{"compound": "SrNi7Al8", "space_group": "R-3m", "system": "He(i)", "method": "r2SCAN", "net cell magnetic moment change ΔM for one added He atom [Bohr magnetons]": 0.00}
{"compound": "Ta3Re4Al(104) slab", "space_group": "I4/mmm", "method": "PBEsol", "specific surface energy [J m-2]": 3.5}
{"compound": "CuAl3PN5(112) slab", "space_group": "I-42m", "method": "r²SCAN+rVV10", "remark": "may be polar", "specific surface energy [J m-2]": 2.7}
{"compound": "ordered MgTe0.5S0.5", "space_group": "Pnma", "method": "HSE06", "theoretical min. direct gap [eV]": 2.61}
{"compound": "CdSc2S4", "space_group": "Fd-3m", "method": "r²SCAN+rVV10", "shear modulus [GPa]": 26, "Young modulus [GPa]": 70}
{"compound": "ScMoGa5Ge", "space_group": "Cmmm", "method": "r2SCAN", "formation energy per atom [eV/atom]": -0.2}
{"compound": "ZnAl2O4 spinel", "space_group": "Fd-3m", "experimental value": "density 4.5 g/cm³", "method": "r2SCAN", "density ρ [g cm⁻³]": 4.62, "formation energy ΔE_cp relative to the most competing phases [meV per atom]": -66, "E_coh [eV/atom]": 5.76}
{"compound": "Hf2Re3Al(0001) slab", "space_group": "P6_3/mmc", "method": "r2SCAN", "remark": "on (0001), O next to Hf, H to Al and Hf", "r2SCAN E_act for H2O_ads dissociation [eV]": 0.32, "H2O dissociation TS energy (r2SCAN) [eV]": -0.9, "E_FS(H2O dissociation, adjacent fragments, r²SCAN) [eV]": -2.51}
{"compound": "MgB2C2", "space_group": "Cmce", "method": "r²SCAN+rVV10", "bulk modulus [GPa]": 167}
{"compound": "ZnCN2(114) slab", "space_group": "I-42d", "method": "r2SCAN", "specific surface energy [J m-2]": 0.9}
{"compound": "Ta2WB2(001) slab", "space_group": "Pmmn", "method": "RPBE", "remark": "on (001), next to B and Ta", "DFT-RPBE N2 dissociation barrier relative to the adsorbed molecule [eV]": 0.44, "RPBE transition-state energy for N2 dissociation [eV]": -1.31, "final-state energy E_FS for N2 dissociation (adjacent fragments, RPBE) [eV]": -4.28}
{"compound": "LiNi5Zn2GeAs", "space_group": "R3m", "method": "r²SCAN+rVV10", "atomic volume [Å^3/atom]": 11}